Calculated properties

When amorphous Se40S23Sb21Ge16 is calculated with r2SCAN+rVV10 (remark: a learned potential made the glass; this method failed its lab check; its conductivities tend to be low), the Allen-Feldman thermal conductivity at 300 K is 0.153 W/(m K) and the thermal diffusivity at 300 K is 0.117 mm²/s.

We ran r2SCAN+rVV10 on amorphous Nb55Si45 oxide (remark: a learned potential made the glass; the cells have voids; this method failed its lab check; its conductivities tend to be low) and found that its Allen-Feldman thermal conductivity at 300 K is 0.691 W/(m K) and its thermal diffusivity at 300 K is 0.381 mm²/s.

We ran r2SCAN+rVV10 on amorphous TiO2-HfO2-Al2O3 (29.7 mol% HfO2 and 9.9 mol% Al2O3, balance TiO2) (remark: a learned potential made the glass; this method failed its lab check; its conductivities tend to be low) and found that its Allen-Feldman thermal conductivity at 300 K is 1.02 W/(m K) and its thermal diffusivity at 300 K is 0.390 mm²/s.

We ran r2SCAN+rVV10 on amorphous Sb29Ge20Te44Se7 (remark: a learned potential made the glass; this method failed its lab check; its conductivities tend to be low) and found that its Allen-Feldman thermal conductivity at 300 K is 0.164 W/(m K) and its thermal diffusivity at 300 K is 0.131 mm²/s.

When amorphous S79P13Sb8 is calculated with r2SCAN+rVV10 (remark: a learned potential made the glass; this method failed its lab check; its conductivities tend to be low), the Allen-Feldman thermal conductivity at 300 K is 0.164 W/(m K) and the thermal diffusivity at 300 K is 0.125 mm²/s.

We ran r2SCAN+rVV10 on amorphous In73Sn27 oxide (remark: a learned potential made the glass; this method failed its lab check; its conductivities tend to be low) and found that its Allen-Feldman thermal conductivity at 300 K is 0.791 W/(m K) and its thermal diffusivity at 300 K is 0.319 mm²/s.

We ran r2SCAN+rVV10 on amorphous Si0.52Al0.34La0.14O1.51N0.17 (remark: a learned potential made the glass; this method failed its lab check; its conductivities tend to be low) and found that its Allen-Feldman thermal conductivity at 300 K is 0.849 W/(m K) and its thermal diffusivity at 300 K is 0.430 mm²/s.

We ran r2SCAN+rVV10 on amorphous Ta93Ti7 oxide (remark: a learned potential made the glass; this method failed its lab check; its conductivities tend to be low) and found that its Allen-Feldman thermal conductivity at 300 K is 0.675 W/(m K) and its thermal diffusivity at 300 K is 0.309 mm²/s.

We ran r2SCAN+rVV10 on amorphous Te52S30Ge18 (remark: a learned potential made the glass; the alloy has partly unmixed; this method failed its lab check; its conductivities tend to be low) and found that its Allen-Feldman thermal conductivity at 300 K is 0.133 W/(m K) and its thermal diffusivity at 300 K is 0.110 mm²/s.

We ran r2SCAN+rVV10 on amorphous Si0.72Al0.28O0.73N0.76 (remark: a learned potential made the glass; this method failed its lab check; its conductivities tend to be low) and found that its Allen-Feldman thermal conductivity at 300 K is 1.26 W/(m K) and its thermal diffusivity at 300 K is 0.606 mm²/s.

We ran r2SCAN+rVV10 on amorphous Hf0.68Al0.2Zr0.12O1.2N0.47 (remark: a learned potential made the glass; this method failed its lab check; its conductivities tend to be low) and found that its Allen-Feldman thermal conductivity at 300 K is 0.828 W/(m K) and its thermal diffusivity at 300 K is 0.333 mm²/s.

We ran r2SCAN+rVV10 on amorphous Hf0.66Si0.21Al0.13O1.66N0.18 (remark: a learned potential made the glass; this method failed its lab check; its conductivities tend to be low) and found that its Allen-Feldman thermal conductivity at 300 K is 0.753 W/(m K) and its thermal diffusivity at 300 K is 0.312 mm²/s.

We ran r2SCAN+rVV10 on amorphous ZrO2-Al2O3-HfO2-Y2O3 (19.6 mol% Al2O3, 13.9 mol% HfO2 and 7 mol% Y2O3, balance ZrO2) (remark: a learned potential made the glass; this method failed its lab check; its conductivities tend to be low) and found that its Allen-Feldman thermal conductivity at 300 K is 0.976 W/(m K) and its thermal diffusivity at 300 K is 0.390 mm²/s.

When amorphous Al2O3-K2O-SiO2-SrO (26.4 mol% SiO2, 20.7 mol% K2O and 8.3 mol% SrO, balance Al2O3) is calculated with r2SCAN+rVV10 (remark: a learned potential made the glass; this method failed its lab check; its conductivities tend to be low), the Allen-Feldman thermal conductivity at 300 K is 0.758 W/(m K) and the thermal diffusivity at 300 K is 0.404 mm²/s.

We ran r2SCAN+rVV10 on amorphous Hf0.87Zr0.13O1.83N0.12 (remark: a learned potential made the glass; this method failed its lab check; its conductivities tend to be low) and found that its Allen-Feldman thermal conductivity at 300 K is 0.836 W/(m K) and its thermal diffusivity at 300 K is 0.334 mm²/s.

When amorphous Si0.65Sr0.21Al0.14O0.86N0.57 is calculated with r2SCAN+rVV10 (remark: a learned potential made the glass; this method failed its lab check; its conductivities tend to be low), the Allen-Feldman thermal conductivity at 300 K is 0.795 W/(m K) and the thermal diffusivity at 300 K is 0.410 mm²/s.

We ran r2SCAN+rVV10 on amorphous Al2O3-doped SnO2 (17 mol% Al2O3) (remark: a learned potential made the glass; this method failed its lab check; its conductivities tend to be low) and found that its Allen-Feldman thermal conductivity at 300 K is 0.828 W/(m K) and its thermal diffusivity at 300 K is 0.335 mm²/s.

We ran r2SCAN+rVV10 on amorphous Ta2O5-SiO2-HfO2-Al2O3 (26.7 mol% SiO2, 25.2 mol% HfO2 and 8.1 mol% Al2O3, balance Ta2O5) (remark: a learned potential made the glass; this method failed its lab check; its conductivities tend to be low) and found that its Allen-Feldman thermal conductivity at 300 K is 0.640 W/(m K) and its thermal diffusivity at 300 K is 0.297 mm²/s.

We ran r2SCAN+rVV10 on amorphous Li2O/Y2O3-doped SiO2 (12.5 mol% Li2O and 6.5 mol% Y2O3) (remark: a learned potential made the glass; this method failed its lab check; its conductivities tend to be low) and found that its Allen-Feldman thermal conductivity at 300 K is 0.865 W/(m K) and its thermal diffusivity at 300 K is 0.435 mm²/s.

When amorphous Si0.94Y0.06O1.09N0.59 is calculated with r2SCAN+rVV10 (remark: a learned potential made the glass; this method failed its lab check; its conductivities tend to be low), the Allen-Feldman thermal conductivity at 300 K is 1.02 W/(m K) and the thermal diffusivity at 300 K is 0.534 mm²/s.

We ran r2SCAN+rVV10 on amorphous Sn0.56Ga0.23In0.21O1.78 (remark: a learned potential made the glass; this method failed its lab check; its conductivities tend to be low) and found that its Allen-Feldman thermal conductivity at 300 K is 0.780 W/(m K) and its thermal diffusivity at 300 K is 0.320 mm²/s.

When amorphous In70Zn20Sn10 oxide is calculated with r2SCAN+rVV10 (remark: a learned potential made the glass; this method failed its lab check; its conductivities tend to be low), the Allen-Feldman thermal conductivity at 300 K is 0.782 W/(m K) and the thermal diffusivity at 300 K is 0.312 mm²/s.

When amorphous Ta61Ti28Hf11 oxide is calculated with r2SCAN+rVV10 (remark: a learned potential made the glass; this method failed its lab check; its conductivities tend to be low), the Allen-Feldman thermal conductivity at 300 K is 0.725 W/(m K) and the thermal diffusivity at 300 K is 0.314 mm²/s.

We ran r2SCAN+rVV10 on amorphous Si0.61Ba0.26La0.13O1.37N0.2 (remark: a learned potential made the glass; this method failed its lab check; its conductivities tend to be low) and found that its Allen-Feldman thermal conductivity at 300 K is 0.557 W/(m K) and its thermal diffusivity at 300 K is 0.308 mm²/s.

We ran r2SCAN+rVV10 on amorphous SnO2-Al2O3-ZnO (25 mol% ZnO and 13.6 mol% Al2O3, balance SnO2) (remark: a learned potential made the glass; this method failed its lab check; its conductivities tend to be low) and found that its Allen-Feldman thermal conductivity at 300 K is 0.817 W/(m K) and its thermal diffusivity at 300 K is 0.323 mm²/s.

We ran r2SCAN+rVV10 on amorphous HfO2-Y2O3 (29.9 mol% Y2O3, balance HfO2) (remark: a learned potential made the glass; this method failed its lab check; its conductivities tend to be low) and found that its Allen-Feldman thermal conductivity at 300 K is 0.868 W/(m K) and its thermal diffusivity at 300 K is 0.350 mm²/s.

We ran r2SCAN+rVV10 on Hf–Zr–O glass (21.3 at.% Hf, 12 at.% Zr and 66.7 at.% O) (remark: a learned potential made the glass; this method failed its lab check; its conductivities tend to be low) and found that its Allen-Feldman thermal conductivity at 300 K is 0.893 W/(m K) and its thermal diffusivity at 300 K is 0.351 mm²/s.

We ran r2SCAN+rVV10 on amorphous Hf0.82Sc0.12Si0.06O1.18N0.51 (remark: a learned potential made the glass; this method failed its lab check; its conductivities tend to be low) and found that its Allen-Feldman thermal conductivity at 300 K is 0.795 W/(m K) and its thermal diffusivity at 300 K is 0.324 mm²/s.

We ran r2SCAN+rVV10 on amorphous C0.9Si0.1 (3.235 g/cm3) (remark: a learned potential made the glass; this method failed its lab check; its conductivities tend to be low) and found that its Allen-Feldman thermal conductivity at 300 K is 1.76 W/(m K) and its thermal diffusivity at 300 K is 0.827 mm²/s.

We ran r2SCAN+rVV10 on amorphous Si61K30Na9 oxide (remark: a learned potential made the glass; this method failed its lab check; its conductivities tend to be low) and found that its Allen-Feldman thermal conductivity at 300 K is 0.588 W/(m K) and its thermal diffusivity at 300 K is 0.344 mm²/s.

When amorphous Se64Sb22As14 is calculated with r2SCAN+rVV10 (remark: a learned potential made the glass; this method failed its lab check; its conductivities tend to be low), the Allen-Feldman thermal conductivity at 300 K is 0.156 W/(m K) and the thermal diffusivity at 300 K is 0.116 mm²/s.

We ran r2SCAN+rVV10 on amorphous Te50Ge45Se5 (remark: a learned potential made the glass; this method failed its lab check; its conductivities tend to be low) and found that its Allen-Feldman thermal conductivity at 300 K is 0.174 W/(m K) and its thermal diffusivity at 300 K is 0.131 mm²/s.